First-principles data

| compound | case | functional | remark | Arrhenius activation energy of the reaction from the adsorbed state at 250 °C [eV] | log10 of the forward rate constant from the adsorbed state (s⁻¹) at 250 °C | log₁₀ of the forward reaction rate per surface site (s⁻¹) at 250 °C, back reaction ignored |
|---|---|---|---|---|---|---|
| bare TiN(100) | reaction Ru(tmm)(CO)3 → Ru(tmm)(CO)2* + CO* (Ru(tmm)(CO)3 = tricarbonyl(trimethylenemethane)ruthenium) at a full inhibitor layer of acetone (bound by acetone → C3H5O* + ½ H2; 3.4 per nm²), 1.78 nm² cell, gas at 10 Pa | transition-state theory on optB88-vdW//r2SCAN+rVV10 | not checked against measurements; from a constrained structure, not a true saddle; its electronic state is in doubt; with estimated vibrations | 1.48 | -1.2 | -9.8 |